Computed values

GeV5O12 (space group Cmmm) by r2SCAN => calculated density 4.95 g/cm^3, energy relative to the most stable decomposition products 21 meV/atom, cohesion energy 5.89 eV atom⁻¹, DOS(E_F) 0.38 per eV per atom
rhombohedral ordered Cs₀.₅Rb₀.₅Au (space group R-3m) by PBE => calculated density 5.28 g/cm^3, energy relative to the most stable decomposition products 12 meV/atom, cohesion energy 2.18 eV atom⁻¹